Calculated properties

| Formula | Symmetry | Method | Bulk elastic modulus [GPa] |
|---|---|---|---|
| TbCuSi (terbium copper silicide) | P63/mmc | r2SCAN | 102 |
| CoCuGa2 | P4/mmm | r2SCAN | 149 |
| BaYF5 (barium yttrium fluoride) | C2/c | r2SCAN | 78 |
| intermetallic Y2Co2Ag | Cmmm | r2SCAN | 75 |
| SiBiP | Cc | r2SCAN+rVV10 | 42 |
| Ca3PdN | Pm-3m | r2SCAN | 60 |
| intermetallic MnRu3 | P63/mmc | r2SCAN | 235 |
| V4ZnC2As | P-6m2 | r2SCAN | 182 |